formula; space group; system; functional; remark; result; experimental value
ZrN; P6_3/mmc; -3% biaxial strain parallel to (0001); DFT-PBE; doubtful; mean carrier speed at the Fermi energy 4.900 10⁵ m/s; -
Ga3AlP3As; R3m; +1% biaxial strain in the (0001) plane; DFT-PBEsol; -; atomic volume 21.1 Å³ per atom; -
NbTi3Si2Ge2; Pmmm; -; DFT-PBEsol; -; N(E) within ~0.2 eV of EF 0.608 states/eV per atom; -
InGaZnO4; R3m; uniaxial [11-20] strain of -1%; DFT-PBEsol; -; calculated direct band gap 1.129 eV; unstrained InGaZnO4 (R-3m): band gap 3.5 eV (single crystal)
AuC6; P6/mmm; under an applied pressure of 12 GPa; DFT-PBE; -; calculated band gap 0.00 eV; -
Fe4S3Te; P4mm; +1% biaxial strain parallel to (001); PBE+D3(BJ); -; "N(E) within ~0.2 eV of EF 0.625 states/eV per atom; electron spin polarization in an energy window around EF -3.20 %; maximum site-projected spin moment 0.067 μB; strain energy Es 2.045 meV atom⁻¹; average in-plane normal stress (+ tensile, − compressive) 1.964 GPa"; -
PbGe2SiS5; Cm; in the PbGe2SiSe5 lattice; DFT-PBE; -; mh* (harmonic average over directions) 0.633 m₀; -
2H-SnS2; P-3m1; -; DFT (LDA); -; atomic volume 21.7 Å³ per atom; -
InGaSe2; -; sheet; DFT-PBEsol; -; calculated direct band gap 1.706 eV; -
Li2SnWTe6; R3; -; DFT-PBE; -; atomic volume 31.4 Å³ per atom; -
B1 InN; -; +1.6% biaxial strain parallel to (001); GFN1-xTB (tight binding); -; lowest zone-center optical phonon frequency (negative if imaginary) 223.2 1/cm; -
Rb4Au6S5; P31m; -; DFT-PBEsol; doubtful; mh* (harmonic average over directions) 2.777 m₀; -
SrBaTi2O6; P4/mmm; -; DFT-PBEsol; doubtful; mh* (harmonic average over directions) 1.161 m₀; -
CuAlTe2; P3m1; under an applied pressure of 6 GPa; DFT-PBEsol; -; "cell length a 4.105 Å; lattice parameter c 6.786 Å; ρ_calc 5.798 g/cm³; mean nearest-neighbour distance 2.476 Å; smallest first-neighbour distance of tellurium 2.445 Å; d_max from Te to its first coordination shell 2.644 Å"; CuAlTe2 (chalcopyrite, I-42d) at ambient pressure: density 5.5 g/cm³
La3AlB; Pm-3m; -; DFT-PBE; -; ΔHf -0.03 eV atom⁻¹; -
Ni10Ga3Al3; Pm; -; DFT-PBE; -; magnetic moment 0.00 Bohr magnetons per atom; -